DFT results

Ge2 O7 Rb6 (P2_1/c) was studied in DFT-r2SCAN, where its 2p orbital population per O atom (occupied states) equals 5.2 and its occupied O 2p band center relative to the valence band maximum equals -1.26 eV.
Within DFT-r2SCAN, Mg1 N1 Ti1 Zr2 (P4/mmm) is found to have a formation energy per atom of -0.81 eV/atom.
Within DFT-r2SCAN, ordered Zr2.5Ti0.5Au (P-4m2) is found to have a plasma energy ħω_p of 2.64 eV, a √⟨v_F²⟩ of 2.53 ×10⁵ m/s, a ρ·λ of 19.6 ×10⁻¹⁶ Ω m², a minimum unscreened plasma frequency of 2.61 eV, a plasma frequency along the direction where it is highest of 2.66 eV and a ρλ product along the best axis of 19.2 ×10⁻¹⁶ Ω m².
Ba8 Cu1 Ni2 (C2/m) was studied in DFT-r2SCAN, where its ρλ along the worst axis equals 53.0 ×10⁻¹⁶ Ω m² and its current spin polarization equals -8 %.
Y4Au3Al (Pmm2) was studied in DFT-r2SCAN, where its ε′(633 nm) equals -7.6 and its optical dielectric constant (imaginary part, 633 nm) equals 14.
Within r2SCAN+rVV10, ordered Cs0.5Rb0.5Po2 (P4/mmm) is found to have a plasma energy ħω_p of 6.54 eV, a √⟨v_F²⟩ of 15.5 ×10⁵ m/s, a ρ·λ of 19.1 ×10⁻¹⁶ Ω m², a minimum unscreened plasma frequency of 0.47 eV, a plasma frequency along the direction where it is highest of 8.01 eV and a ρλ product along the best axis of 12.9 ×10⁻¹⁶ Ω m².
Ba6 Br3 N1 Pt2 (C2/m) was studied in r2SCAN+rVV10, where its ε′(633 nm) equals 5.8 and its optical dielectric constant (imaginary part, 633 nm) equals 0.78.
Ge1 I1 O6 Rb1 (P312) was studied in DFT-r2SCAN, where its 5p orbital population per I atom (occupied states) equals 1.5, its occupied I 5p band center relative to the valence band maximum equals -5.55 eV, its 2p orbital population per O atom (occupied states) equals 4.9 and its occupied O 2p band center relative to the valence band maximum equals -1.91 eV.
Ba2 Cu3 O6 (Fmmm) was studied in DFT-HSE06, where its maximum magnitude of the atomic-sphere moment μ(Cu) equals 0.41 Bohr magnetons.
P1 Pd1 Ru1 (F-43m) was studied in DFT-r2SCAN, where its shear modulus equals 88.6 GPa, its E equals 235 GPa, its Poisson's ratio equals 0.33, its theoretical density equals 9.23 g cm⁻³, its bulk modulus (K) equals 226 GPa and its Ranganathan–Ostoja-Starzewski anisotropy index equals 1.6.
Within DFT-HSE06, KSCN (Pbcm) is found to have a calculated Eg^dir of 5.35 eV and a bandgap calculated with spin–orbit coupling (SOC) of 5.25 eV.
Within r2SCAN+rVV10, C8H22CeCl3O3 (P-1) is found to have an elastic stiffness C44 of 2.5 GPa, an elastic stiffness C55 of 4.6 GPa, an elastic stiffness C66 of 7.2 GPa, an elastic stiffness C14 of 0.2 GPa, an elastic stiffness C15 of -1.5 GPa and an elastic stiffness C16 of -1.4 GPa.
F1 Nb1 O3 Tl2 (I4mm) was studied in r2SCAN+rVV10, where its formation energy per atom equals -2.23 eV/atom.
Ag5 Sr1 Zn7 (Imm2) was studied in DFT-r2SCAN, where its intensity reflection coefficient at 450 nm equals 73 %, its intensity reflection coefficient at 550 nm equals 78 %, its intensity reflection coefficient at 633 nm equals 82 % and its intensity reflection coefficient at 650 nm equals 83 %.
Within r2SCAN+rVV10, K2Tl12O7 (P-3) is found to have a mean Bader charge on potassium atoms of 0.81 e, a mean Bader charge on thallium atoms of 0.57 e and a mean Bader charge on oxygen atoms of -1.20 e.
Au1 Gd3 Mg3 Tl2 (P-62m) was studied in DFT-r2SCAN, where its 5d orbital population per Gd atom (occupied states) equals 2.2, its occupied Gd 5d band centre relative to EF equals -1.63 eV, its 4f orbital population per Gd atom (occupied states) equals 7.0, its occupied Gd 4f band centre relative to EF equals -5.64 eV, its 5d orbital population per Au atom (occupied states) equals 9.7 and its occupied Au 5d band centre relative to EF equals -4.91 eV.